Calculated properties

Within HSE06-D3(BJ)//r²SCAN+rVV10, the etch step (*O)SiF3 + CF2(g) → SiF3-CF2-*O (CF2 inserting into the Si-O back bond; once the site has reacted with 1 HF) on α-quartz SiO2(0001) with 9.7 geminal silanols per nm² (1.44 nm² cell) (remark: not checked against measurements) is found to have an initial-state adsorption energy E$_{ads}$ (negative values indicate binding) of -0.36 eV and a ΔE$_{rxn}$ (separated reactants → product) of -0.58 eV.
An O atom (bonded to 3 Ga; 3.04 Å from the defect) at an O vacancy holding one H (charge +1; as H on metal; the missing O was bonded to 3 Ga; nearest metals Ga at 1.8 Å, Ga at 1.8 Å, Ga at 2.6 Å, Ga at 3.1 Å and Ga at 3.4 Å) in Ga$_2$O$_3$ in the amorphous state was studied in r2SCAN meta-GGA (remark: such values missed their lab check; a learned potential made the glass), where its ¹⁷O quadrupolar coupling constant C_Q equals 6.19 MHz and its asymmetry η$_Q$ of the quadrupole coupling tensor equals 0.55.
Within RPBE ΔSCF on r²SCAN+rVV10 geometries, a C atom (bonded to 3 H and In; C-In 2.22 Å) of intact adsorbed InMe3 on Mo(110)-(2×1) with 0.5 ML of O in threefold hollow sites (adsorption density 0.89 nm⁻²) (remark: not checked against measurements; at best metastable, as a reacted form is lower) is found to have a ΔE$_B$(C 1s) relative to gas-phase TMIn (C bound to 3 H and In), with Φ of the adsorbate-free surface added to the adsorbate's E$_B$ of -1.69 eV.
the gas-phase DEA reaction RhOBr$_2$ + e⁻ → RhBr$_2$⁻ + O was studied in B2GP-PLYP-D3(BJ)//ωB97X-D3(BJ) (remark: not checked against measurements), where its thermochemical reaction threshold ΔE(0 K) equals 0.62 eV.
Within HSE06 on r²SCAN geometries, an O atom (bonded to 2 In, 1 Ga and 1 Zn; 2.50 Å from the defect) at an O vacancy holding two H (charge 0; as two H on metals; the missing O was bonded to 2 In, 1 Ga and 1 Zn; nearest metals Ga at 2.1 Å, In at 2.2 Å, Zn at 2.3 Å, In at 2.5 Å and Zn at 3.2 Å) in InGaZnO$_4$ in the amorphous state (remark: such values missed their lab check; a learned potential made the glass) is found to have a ¹⁷O quadrupolar coupling constant C_Q of -1.11 MHz.
Within RPBE//r²SCAN+rVV10, the reaction Ta(NMe2)5 → Ta(NMe2)4* + NMe2* (Ta(NMe2)5 = pentakis(dimethylamido)tantalum) on bare TiN(100) (1.16 nm² cell) (remark: not checked against measurements) is found to have a reaction energy with the products still adsorbed and the surface annealed, referenced to the separated reactants of 2.24 eV.
gaseous AlFCl2 (name: dichlorofluoroaluminium) was studied in ωB97M-V//ωB97X-D3(BJ), where its cation relaxation energy (E$_{relaxed}$ − E$_{neutral}$ geometry) equals -0.60 eV and its energy change of the anion on relaxation from the neutral geometry equals -1.03 eV.
Within a mean-field microkinetic model on optB88-vdW//rev-vdW-DF2 (worse than guessing on published processes), thermal atomic layer deposition of ruthenium on Ru(0001) with RuCp(CO)2Me as the precursor and H$_2$O as the co-reactant (doses: 10 Pa for 2 s then 100 Pa for 10 s, with 5 s purges) (remark: this model missed its lab check; the model has no sink for the precursor's carbon, so any that stays limits growth; no sign that the precursor is stable) is found to have a maximum deposition temperature within the ALD window, scanned from 50 to 400 °C of 400 °C.
Within RPBE//r²SCAN+rVV10, the reaction PHC(CH3)3* → PH* + H* + CH2C(CH3)2(g) (β-hydride elimination; the group's β H atom goes to a surface Si atom that is three or more bonds from its site) at the two atoms of one dimer (Si-PHC(CH3)3 and Si-H) on otherwise bare Si(001)-(2×1) (2.36 nm² supercell) (remark: not checked against measurements; the surface rearranged as it relaxed) is found to have a ΔE to the non-interacting products (reaction energy) of -0.08 eV, a ΔE$_r$ to the adsorbed product state, prior to desorption of 0.10 eV and a desorption energy of the gas-phase product of -0.18 eV.
the reaction Mo(N(CH3)2)* + H* → Mo* + HN(CH3)2* on Si-terminated Mo3Si(110) was studied in optB88-vdW//rev-vdW-DF2 (remark: this method puts whole depositions too far uphill), where its reaction energy at infinite separation of the adsorbed species equals 0.19 eV.
Within ωB97X-D3(BJ), gaseous Zr(OMe)4⁻ (doublet, anion of: tetramethoxozirconium) (remark: the ion is at best metastable) is found to have a min. Zr-O distance (centre to ligand) of 2.022 Å, a longest Zr–O distance from the central atom to a ligand of 2.038 Å, an O-Zr-O bond angle (min.) of 90 ° and a widest O–Zr–O angle of 155 °.
Within r²SCAN with HSE06 band edges, fluorine incorporated on the oxygen sublattice (F$_{O}$) in HfZrO$_4$ (space group P2$_1$) (ordered alloy, substitution at a 2a site surrounded by 2 zirconium, 1 hafnium and 1 oxygen atoms on average 2.21 Å away, atoms exchanged with the pure elemental phases) (remark: not checked against measurements) is found to have a defect formation enthalpy with the Fermi energy at midgap of -0.90 eV and an equilibrium charge state for a mid-gap Fermi level of 1 e.